rev-vdW-DF2 gives the band of the O-H stretch of OH bonded to Hf (the lower in wavenumber of 2 such; one mode per cell) at the reacting site after the step Hf-O-H* + SiH3(NiPr2) → Hf-O-SiH3* + HNiPr2 (earlier: HfCl4 binds at O-H and loses Cl as HCl, then H2O replaces the grafted group's Cl with OH, releasing HCl (three times)) on α-cristobalite SiO2(101) with a single-silanol density of 4.9 nm⁻² (1.6 nm² cell) (remark: the product may have lower forms) a mean length of the stretching bonds of 0.972 Å.
r2SCAN+rVV10 gives the band of the C-H stretch of CH3 bonded to N (the 3rd highest in wavenumber of 3 such; 3 modes per cell) at the reacting site after the step N-H* + SiMe2(NMe2)2 → N-SiMe(NMe2)2* + CH4 on (0001)-oriented β-Si3N4 with 6.0 NH2 and 6.0 NH surface species per nm² (1.5 nm² cell) (remark: the product may have lower forms) a mean length of the stretching bonds of 1.104 Å and a Cartesian force constant between the bond's two atoms (along the bond) of 26.4 eV/Å².
rev-vdW-DF2 gives the band of the Si-Si stretch of Si bonded to two Si (mixed with the motion of the slab's own bonds; one mode per cell) at the reacting site after the step SiH2* → Si* + H2(g) (bridging the two atoms of one dimer (Si and Si)) on (001)-oriented silicon (2×1 surface, bare apart from the active site) (2.4 nm² cell) (remark: the product may have lower forms) a mean length of the stretching bonds of 2.314 Å.
r2SCAN+rVV10 gives the band of the O-H stretch of hydrogen-bonded OH bonded to two Al (the higher in wavenumber of 2 such; one mode per cell) at the reacting site after the step O-H* + Hf(OMe)4 → O-Hf(OMe)3* + MeOH on OH-terminated α-Al2O3(0001) with 15.3 bridging OH nm⁻² (1.4 nm² cell) (remark: the product may have lower forms) a mean length of the stretching bonds of 0.977 Å, a Cartesian force constant between the bond's two atoms (along the bond) of 41.3 eV/Å² and a hydrogen-bond length from H to O of 1.78 Å.